Computed values

PBEsol gives Ba₄Zr₃SnO₁₂ (P4/mmm, No. 123) (+2% biaxial strain in the (001) plane, other dimensions held) a strain energy of 13.31 meV atom⁻¹ and a mean in-plane normal stress in the tension-positive convention of 6.984 GPa.
MACE-MPA-0 (machine-learned potential) gives RbTlBi2O4 (C2) (-2% uniaxial strain along [100]) a strain energy of 0.585 meV atom⁻¹ and a stress along the uniaxial loading direction (positive for tension) of -0.431 GPa.
PET-MAD-S 1.6 (machine-learned potential) gives CoCuSn2 (P-6m2) (-1% uniaxial strain along [11-20]) a strain energy of 0.223 meV atom⁻¹ and a stress along the uniaxial loading direction (positive for tension) of -0.454 GPa.
PBEsol predicts that W₂MoO₉ (Cmmm, No. 65) (+1.12% shear strain between [010] and [100]) has a strain energy of 0.847 meV atom⁻¹ and a shear stress component of 1.600 GPa.
PET-OMat-S (machine-learned potential) gives ordered Cd₀.₅Zn₀.₅S (P3m1, No. 156) (-1.2% uniaxial strain along [0001]) a strain energy of 0.948 meV atom⁻¹ and a stress along the uniaxial loading direction (positive for tension) of -1.077 GPa.
SevenNet-0 (machine-learned potential) gives Sc₂InGaSe₆ (R3, No. 146) (+1% biaxial strain in the (0001) plane) a strain energy of 1.387 meV atom⁻¹ and a mean in-plane normal stress in the tension-positive convention of 0.890 GPa.
SevenNet-0+D3(BJ) (machine-learned potential) gives BiSb3SeTe5 (Cm) (+2.4% biaxial strain in the (010) plane, other dimensions held) a strain energy of 8.845 meV atom⁻¹ and a mean in-plane normal stress in the tension-positive convention of 1.667 GPa.
CHGNet 0.3.0 (machine-learned potential) predicts that TiIrO₄ (I-4m2, No. 119) (+1% uniaxial strain along [110]) has a strain energy of 0.290 meV atom⁻¹ and a stress along the uniaxial loading direction (positive for tension) of 0.751 GPa.
CHGNet 0.3.0 (machine-learned potential) gives LiLa₂FeO₆ (R-3, No. 148) (-1.2% biaxial strain in the (0001) plane) a strain energy of 1.699 meV atom⁻¹ and a mean in-plane normal stress in the tension-positive convention of -2.106 GPa.
rev-vdW-DF2 predicts that SnMoO₅ (P2₁/m, No. 11) (-0.8% biaxial strain in the (001) plane) has a strain energy of 1.471 meV atom⁻¹ and a mean in-plane normal stress in the tension-positive convention of -2.103 GPa.
PBE predicts that LiMg₆GaO₈ (P4/mmm, No. 123) (+2% uniaxial strain along [110], other dimensions held) has a strain energy of 3.207 meV atom⁻¹ and a stress along the uniaxial loading direction (positive for tension) of 5.704 GPa.
MACE-MPA-0 (machine-learned potential) gives PdCo (R-3m, No. 166) (-2.25% biaxial strain in the (0001) plane, other dimensions held) (remark: not the ground state) a strain energy of 20.04 meV atom⁻¹ and a mean in-plane normal stress in the tension-positive convention of -11.39 GPa.